Calculated properties

Within HSE06-D3(BJ)//r2SCAN+rVV10, the reaction Hf* + Hdmae(g) → Hf(dmae)* + H* (on O) (dmae = 2-dimethylaminoethoxide) at a top Hf atom (originally bonded to 6 O) on bare (-111) surface of monoclinic HfO2 (1.31 nm² supercell) (remark: not checked against measurements) is found to have a reaction energy of the ligand's uptake of -2.68 eV. The reaction In* + pyridine(g) → In(py)* (py = pyridine) at a top In atom (originally bonded to 3 O and 3 F) on F-terminated bixbyite In2O3(111) (3.4 F nm⁻²) (1.78 nm² supercell) was studied in rev-vdW-DF2//r2SCAN+rVV10 (remark: not checked against measurements; a state may be metastable), where its reaction energy of the ligand's uptake equals -0.58 eV. The reaction Zn* + NMe3(g) → Zn(NMe3)* at a top Zn atom (originally bonded to 4 F and 1 O) on fluorinated wurtzite ZnO(10-10), with 11.9 F per nm² (1.34 nm² cell) was studied in RPBE//r2SCAN+rVV10 (remark: not checked against measurements; a state may be metastable; the surface is metastable, as it has a lower form), where its reaction energy of the ligand's uptake equals -0.14 eV. Within HSE06-D3(BJ)//r2SCAN+rVV10, the reaction AlH* + F* + SiH4(g) → AlH2* + SiH3F(g) at a top Al atom (originally bonded to 5 F) on α-AlF3(11-20) (1.39 nm² cell) (remark: not checked against measurements) is found to have a reaction energy of the ligand's uptake of 1.11 eV. The reaction Zr(HCOO)* + F* + HCOOH(g) → Zr(HCOO)2* + HF(g) at a top Zr atom (originally bonded to 6 F) on (100) face of β-ZrF4 (1.54 nm² supercell) was studied in rev-vdW-DF2//r2SCAN+rVV10 (remark: not checked against measurements), where its reaction energy of the ligand's uptake equals 0.05 eV. The reaction Zr* + F* + HNMe2(g) → Zr(NMe2)* + HF(g) at a top Zr atom (originally bonded to 6 F) on β-ZrF4(100) (1.54 nm² cell) was studied in HSE06-D3(BJ)//r2SCAN+rVV10 (remark: not checked against measurements), where its reaction energy of the ligand's uptake equals 0.56 eV. Within rev-vdW-DF2//r2SCAN+rVV10, the reaction Hf* + CO(g) → Hf(CO)* at a top Hf atom (originally bonded to 6 F) on (100) HfF4 surface (1.52 nm² supercell) (remark: not checked against measurements) is found to have a reaction energy of the ligand's uptake of -0.40 eV. The reaction Al* + PMe3(g) → Al(PMe3)* at a top Al atom (originally bonded to 2 O and 2 F) on amorphous Al2O3 with 7.2 F per nm² (1.11 nm² cell) was studied in ωB97M-V//r2SCAN+rVV10 (remark: not checked against measurements; one patch of a glass that a learned potential made; the surface is metastable, as it has a lower form), where its reaction energy of the ligand's uptake equals -1.59 eV. The reaction Ga* + F* + Al(CH3)3(g) → Ga(CH3)* + AlF(CH3)2(g) at a top Ga atom (originally bonded to 5 F) on fivefold site of GaF3(01-12) (2.01 nm² supercell) was studied in ωB97M-V//r2SCAN+rVV10 (remark: not checked against measurements; a state may be metastable), where its reaction energy of the ligand's uptake equals -0.63 eV. The reaction Si* + F* + Al(CH3)3(g) → Si(CH3)* + AlF(CH3)2(g) at a top Si atom (originally bonded to 3 N and 1 F) on β-Si3N4(0001) with 6.0 F and 6.0 NH per nm² (1.50 nm² cell) was studied in HSE06-D3(BJ)//r2SCAN+rVV10 (remark: not checked against measurements), where its reaction energy of the ligand's uptake equals -0.45 eV. The reaction La* + THF(g) → La(THF)* at a top La atom (originally bonded to 8 Cl) on (10-10) LaCl3 surface (1.96 nm² supercell) was studied in HSE06-D3(BJ)//r2SCAN+rVV10 (remark: not checked against measurements), where its reaction energy of the ligand's uptake equals -1.24 eV. The reaction Ga* + F* + SiH4(g) → GaH* + SiH3F(g) at a top Ga atom (originally bonded to 3 F and 2 O) on fluorinated β-Ga2O3(010) with 11.6 F/nm² (1.37 nm² supercell) was studied in rev-vdW-DF2//r2SCAN+rVV10 (remark: not checked against measurements; a state may be metastable; the surface is metastable, as it has a lower form), where its reaction energy of the ligand's uptake equals -0.50 eV. Within ωB97M-V//r2SCAN+rVV10, the reaction Mg(hfac)* + Hhfac(g) → Mg(hfac)2* + H* (on O) at a top Mg atom (originally bonded to 5 O) on unpassivated MgO(100) surface (1.41 nm² supercell) (remark: not checked against measurements; a state may be metastable; crowded by its periodic images) is found to have a reaction energy of the ligand's uptake of -1.34 eV. The reaction La* + F* + HNMe2(g) → La(NMe2)* + HF(g) at a top La atom (originally bonded to 9 F) on (0001) LaF3 surface (1.33 nm² supercell) was studied in rev-vdW-DF2//r2SCAN+rVV10 (remark: not checked against measurements), where its reaction energy of the ligand's uptake equals 1.74 eV. The reaction ScCl* + F* + HCl(g) → ScCl2* + HF(g) at a top Sc atom (originally bonded to 5 F) on ScF3(100) at its fivefold site (1.62 nm² cell) was studied in ωB97M-V//r2SCAN+rVV10 (remark: not checked against measurements; a state may be metastable), where its reaction energy of the ligand's uptake equals 0.29 eV. The reaction Zr(acac)3* + F* + Hacac(g) → Zr(acac)4* + HF(g) at a top Zr atom (originally bonded to already come out onto the surface, 6.4 Å from its site, and has 6 F) on fluorinated (-111) facet of m-ZrO2 carrying 18.0 F per square nanometre (rebuilt surface structure, A_cell = 1.33 nm²) was studied in ωB97M-V//r2SCAN+rVV10 (remark: not checked against measurements; a state may be metastable; crowded by its periodic images; includes a rearrangement of the surface; the surface has many rebuilt forms, and lower ones may exist; the surface is metastable, as it has a lower form), where its reaction energy of the ligand's uptake equals 0.61 eV. The reaction Mg(acac)* + F* + Sn(acac)2(g) → Mg(acac)2* + SnF(acac)(g) at a top Mg atom (originally bonded to 5 F) on (110) MgF2 surface (1.58 nm² supercell) was studied in r2SCAN+rVV10 (remark: not checked against measurements; a state may be metastable), where its reaction energy of the ligand's uptake equals -0.01 eV. Within r2SCAN+rVV10, the reaction CuCl2* + N2H4(g) → CuCl2(N2H4)* at the added Cu atom (originally bonded to 3 Cu) on adatom on Cu(111) (1.37 nm² supercell) (remark: not checked against measurements) is found to have a reaction energy of the ligand's uptake of -1.33 eV. Within rev-vdW-DF2//r2SCAN+rVV10, the reaction Cu* + TMEDA(g) → Cu(TMEDA)* (TMEDA = tetramethylethylenediamine) at a top Cu atom (originally bonded to 3 I) on (110) CuI surface (1.52 nm² supercell) (remark: not checked against measurements; includes a rearrangement of the surface) is found to have a reaction energy of the ligand's uptake of -1.14 eV. Within HSE06-D3(BJ)//r2SCAN+rVV10, the reaction Ti(acac)2* + Hacac(g) → Ti(acac)3* + H* (on O) at a top Ti atom (originally bonded to 5 O) on clean rutile TiO2(110) surface (1.15 nm² supercell) (remark: not checked against measurements; a state may be metastable; crowded by its periodic images; sensitive to the slab's thickness) is found to have a reaction energy of the ligand's uptake of -1.17 eV. Within HSE06-D3(BJ)//r2SCAN+rVV10, the reaction Ni(PEt3)* + PEt3(g) → Ni(PEt3)2* at a top Ni atom (originally bonded to 5 Cl) on (10-14) NiCl2 surface (1.44 nm² supercell) (remark: not checked against measurements; another spin state is close in energy) is found to have a reaction energy of the ligand's uptake of -0.16 eV. The reaction AlCl2* + F* + SiCl4(g) → AlCl3* + SiFCl3(g) at a top Al atom (originally bonded to 3 N and 3 F) on AlN(0001), with three F for every four top Al atoms (1.33 nm² supercell) was studied in ωB97M-V//r2SCAN+rVV10 (remark: not checked against measurements; the polar slab has an unscreened field), where its reaction energy of the ligand's uptake equals -0.54 eV. Within rev-vdW-DF2//r2SCAN+rVV10, the reaction In* + F* + Hhfac(g) → In(hfac)* + HF(g) at a top In atom (originally bonded to 6 F) on InF3(01-12) (1.17 nm² cell) (remark: not checked against measurements) is found to have a reaction energy of the ligand's uptake of -0.19 eV. The reaction Mg(acac)* + Cl* + Hacac(g) → Mg(acac)2* + HCl(g) at a top Mg atom (originally bonded to 5 Cl) on (10-14) MgCl2 surface (1.56 nm² supercell) was studied in r2SCAN+rVV10 (remark: not checked against measurements), where its reaction energy of the ligand's uptake equals -0.26 eV.